First-principles data

Q: What does PBEsol give for Nb2V2CN3 [Cmmm]?
A: The enthalpy of formation is -1.02 eV per atom.

Task: estimate the PET-MAD-S 1.6 (machine-learned potential) result for CdSn3S4 [R-3m].
Answer: enthalpy of formation -0.50 eV per atom

Task: estimate the LDA result for cubic perovskite BaZrO3 (Pm-3m starting model).
Answer: enthalpy of formation -3.68 eV per atom
Experiment gives it a formation enthalpy of -423.2 kcal/mol (298 K).

Q: What does PBE give for TaMo [R-3m] (remark: doubtful: it includes the strain energy of another functional's geometry)?
A: The enthalpy of formation is 0.25 eV per atom.

Q: What does PBE give for Co2PtNi9 [P4/mmm]?
A: The enthalpy of formation is -0.01 eV per atom.

Task: estimate the PBEsol result for BaScAg2Sb4 [P4mm].
Answer: enthalpy of formation -0.47 eV per atom

Task: estimate the PBE result for Fe4Ti4Si7 [I4/mmm].
Answer: enthalpy of formation -0.68 eV per atom

Task: estimate the r2SCAN result for Ba3ZrSn2O9 [Cmmm] (remark: doubtful: it includes the strain energy of another functional's geometry).
Answer: enthalpy of formation -2.86 eV per atom

Task: estimate the LDA result for ordered Sn0.5Si0.5C [R3m] (remark: doubtful: it includes the strain energy of another functional's geometry).
Answer: enthalpy of formation 0.42 eV per atom

Task: estimate the PBEsol result for LaYSc2O6 [P-3m1].
Answer: enthalpy of formation -3.57 eV per atom

Task: estimate the PBEsol result for InB2N2Sb [Cm].
Answer: enthalpy of formation -0.37 eV per atom

Task: estimate the LDA result for Pb2HgSe3 [P-3m1].
Answer: enthalpy of formation -0.37 eV per atom